Computed values

YAlF6 (space group Fm-3m, No. 225), fixed YGaF6 cell by HSE06+BSE => ground-state direct-exciton binding energy 2.451 eV, energy of the lowest optically active exciton 7.622 eV, index of refraction n at a wavelength of 589 nm accounting for electron-hole attraction 1.451
ScGaAl2N4 (space group P3m1, No. 156), uniaxial strain ε = -1% along [0001] by HSE06+BSE => ground-state direct-exciton binding energy 0.348 eV, energy of the lowest optically active exciton 3.975 eV, index of refraction n at a wavelength of 589 nm accounting for electron-hole attraction 2.440
Li2TiTeO6 (space group R3, No. 146) by G0W0+BSE => ground-state direct-exciton binding energy 0.942 eV, energy of the lowest optically active exciton 4.837 eV, index of refraction n at a wavelength of 589 nm accounting for electron-hole attraction 2.020
BaMg2O3 (space group Immm, No. 71), -0.75% equibiaxial strain in (010) by HSE06+BSE => ground-state direct-exciton binding energy 0.524 eV, index of refraction n at a wavelength of 589 nm accounting for electron-hole attraction 2.015
antifluorite K2O (space group Fm-3m) by HSE06+BSE => ground-state direct-exciton binding energy 0.787 eV, energy of the lowest optically active exciton 2.860 eV, index of refraction n at a wavelength of 589 nm accounting for electron-hole attraction 2.085
hexagonal La2O3, (10-10) biaxial strain, ε_∥ = +2.4%, ε_⊥ = 0 by HSE06+BSE (remark: doubtful) => ground-state direct-exciton binding energy 0.522 eV, index of refraction n at a wavelength of 589 nm accounting for electron-hole attraction 2.201 [experiment: unstrained La2O3 (P-3m1): refractive index = 2.03 (at 589 nm, only one index listed)]
ScAlO3 (space group P2_1/m, No. 11), -3% equibiaxial strain in (100) by HSE06+BSE => ground-state direct-exciton binding energy 1.309 eV, energy of the lowest optically active exciton 5.671 eV, index of refraction n at a wavelength of 589 nm accounting for electron-hole attraction 1.920
cotunnite-type SnCl2 (space group Pnma) by HSE06+BSE => ground-state direct-exciton binding energy 0.526 eV, index of refraction n at a wavelength of 589 nm accounting for electron-hole attraction 2.566
CaCl2 (space group P-3m1, No. 164) by HSE06+BSE => ground-state direct-exciton binding energy 1.082 eV, energy of the lowest optically active exciton 5.936 eV, index of refraction n at a wavelength of 589 nm accounting for electron-hole attraction 1.820 [experiment: CaCl2 (phase not stated): refractive index = 1.52 (orthorhombic)]
MgB2GeO6 (space group R-3), +4.5% biaxial strain in the (11-20) plane by HSE06+BSE => ground-state direct-exciton binding energy 0.717 eV, energy of the lowest optically active exciton 5.293 eV, index of refraction n at a wavelength of 589 nm accounting for electron-hole attraction 1.850
HI (space group Cmc2_1, No. 36), P = 1 GPa by HSE06+BSE => ground-state direct-exciton binding energy 1.049 eV, energy of the lowest optically active exciton 4.056 eV, index of refraction n at a wavelength of 589 nm accounting for electron-hole attraction 2.169
H (space group Pa-3, No. 205), P = 1 GPa by G0W0+BSE => ground-state direct-exciton binding energy 2.867 eV, energy of the lowest optically active exciton 12.49 eV, index of refraction n at a wavelength of 589 nm accounting for electron-hole attraction 1.340 [experiment: H2 (solid, P63/mmc) at ambient pressure: refractive index = 1.13 (at 514 nm, 4.4 K, parahydrogen)]
HfZr2O6 (space group P-31m, No. 162) by HSE06+BSE => ground-state direct-exciton binding energy 0.602 eV, energy of the lowest optically active exciton 4.648 eV, index of refraction n at a wavelength of 589 nm accounting for electron-hole attraction 2.199
LuTaO4 (space group P2/c), +2.4% uniaxial strain along [010] by HSE06+BSE (remark: doubtful) => ground-state direct-exciton binding energy 1.047 eV, energy of the lowest optically active exciton 5.230 eV, index of refraction n at a wavelength of 589 nm accounting for electron-hole attraction 2.174
zircon-type LuVO4 (space group I4_1/amd, No. 141), uniaxial strain ε = -1% along [110] by HSE06+BSE (remark: doubtful) => ground-state direct-exciton binding energy 1.028 eV, index of refraction n at a wavelength of 589 nm accounting for electron-hole attraction 2.199
K2HOCl (space group P21/m), -1% uniaxial strain along [001] by HSE06+BSE => ground-state direct-exciton binding energy 1.324 eV, energy of the lowest optically active exciton 4.208 eV, index of refraction n at a wavelength of 589 nm accounting for electron-hole attraction 1.683
CsRbNa2Ti2O6 (space group Amm2, No. 38) by HSE06+BSE => ground-state direct-exciton binding energy 1.501 eV, energy of the lowest optically active exciton 3.742 eV, index of refraction n at a wavelength of 589 nm accounting for electron-hole attraction 1.971
CsGeSbBr6 (space group P312, No. 149), fixed CsSnSbBr6 cell by HSE06+BSE => ground-state direct-exciton binding energy 1.038 eV
Na2PbSnCl6 (space group R3, No. 146), uniaxial strain ε = -3% along [0001] by HSE06+BSE => ground-state direct-exciton binding energy 0.851 eV, energy of the lowest optically active exciton 3.607 eV, index of refraction n at a wavelength of 589 nm accounting for electron-hole attraction 2.244
Li2SiO3 (space group Cmc2_1, No. 36) by HSE06+BSE => ground-state direct-exciton binding energy 1.394 eV, energy of the lowest optically active exciton 6.098 eV, index of refraction n at a wavelength of 589 nm accounting for electron-hole attraction 1.672 [experiment: refractive index = 1.604 (greatest principal value)]
fluorite CaF2, +2% [110] uniaxial strain, lateral dimensions fixed by HSE06+BSE => ground-state direct-exciton binding energy 1.321 eV, energy of the lowest optically active exciton 8.202 eV, index of refraction n at a wavelength of 589 nm accounting for electron-hole attraction 1.570 [experiment: unstrained CaF2 (Fm-3m): exciton binding energy = 1 eV (single crystal, from exciton peak to conduction band bottom, spectra accuracy about 0.6 eV, X-ray emission/quantum yield spectra); unstrained CaF2 (fluorite, Fm-3m): refractive index = 1.434 (visible light)]
NaLaHfO4 (space group P4/nmm, No. 129) by HSE06+BSE (remark: doubtful) => ground-state direct-exciton binding energy 0.911 eV, index of refraction n at a wavelength of 589 nm accounting for electron-hole attraction 1.948
CaSnF6 (space group Fm-3m), at 4 GPa by HSE06+BSE => ground-state direct-exciton binding energy 3.047 eV, energy of the lowest optically active exciton 6.102 eV, index of refraction n at a wavelength of 589 nm accounting for electron-hole attraction 1.445
NaZnCl3 (space group R-3, No. 148) by HSE06+BSE => ground-state direct-exciton binding energy 1.189 eV, energy of the lowest optically active exciton 4.742 eV, index of refraction n at a wavelength of 589 nm accounting for electron-hole attraction 1.894
KLaTi2O6 (space group C2/m) by HSE06+BSE (remark: doubtful) => ground-state direct-exciton binding energy 1.225 eV, energy of the lowest optically active exciton 3.987 eV, index of refraction n at a wavelength of 589 nm accounting for electron-hole attraction 1.977
Rb2HfCl6 (space group P-3m1, No. 164), fixed Rb2TiCl6 cell by G0W0+BSE => ground-state direct-exciton binding energy 1.883 eV, energy of the lowest optically active exciton 5.654 eV, index of refraction n at a wavelength of 589 nm accounting for electron-hole attraction 1.746
low quartz (SiO2), P = 3 GPa by HSE06+BSE => ground-state direct-exciton binding energy 1.090 eV, index of refraction n at a wavelength of 589 nm accounting for electron-hole attraction 1.629 [experiment: SiO2 (quartz, P3121) at ambient pressure: refractive index = 1.54 (natural); SiO2 (α-quartz, P3121) at ambient pressure: exciton binding energy = 0.6 eV (single crystal, approximate, absorption edge minus first exciton peak)]
Sc2SiGeO7 (space group Cm, No. 8), -0.75% equibiaxial strain in (001) by HSE06+BSE => ground-state direct-exciton binding energy 1.102 eV, energy of the lowest optically active exciton 5.557 eV, index of refraction n at a wavelength of 589 nm accounting for electron-hole attraction 1.911
ZrW2O8 (space group C2/m, No. 12) by HSE06+BSE => ground-state direct-exciton binding energy 1.352 eV, energy of the lowest optically active exciton 3.688 eV, index of refraction n at a wavelength of 589 nm accounting for electron-hole attraction 2.063
CsKH2 (space group R3m) by HSE06+BSE => ground-state direct-exciton binding energy 0.687 eV, energy of the lowest optically active exciton 3.005 eV, index of refraction n at a wavelength of 589 nm accounting for electron-hole attraction 2.072
NaNCO (space group R3m, No. 160) by HSE06+BSE => ground-state direct-exciton binding energy 2.233 eV, energy of the lowest optically active exciton 4.051 eV, index of refraction n at a wavelength of 589 nm accounting for electron-hole attraction 1.606 [experiment: refractive index = 1.627 (F5_1 type, at 589 nm, along c)]
Cs2AgYCl6 (space group Fm-3m, No. 225) by HSE06+BSE => ground-state direct-exciton binding energy 1.950 eV, energy of the lowest optically active exciton 4.622 eV, index of refraction n at a wavelength of 589 nm accounting for electron-hole attraction 1.842